Simulation summary

r2SCAN+rVV10 gives the band of the O-H stretch of hydrogen-bonded OH bonded to Si (the higher in wavenumber of 2 such; one mode per cell) at the reacting site before the step O-Hf(C5H5)(NMe2)2* → O-HfH(C5H5)(NMe2)* + MeN=CH2 (earlier: HfCp(NMe2)3 binds at O-H and loses NMe2 as HNMe2) on hydroxylated α-cristobalite SiO2(101) (single silanols, 4.9 OH/nm²) (lateral cell size 1.6 nm²) (remark: such values missed their lab check in r2SCAN+rVV10; rough for a hydrogen-bonded group) a Morse-estimated fundamental ν01 of 3316 cm⁻¹.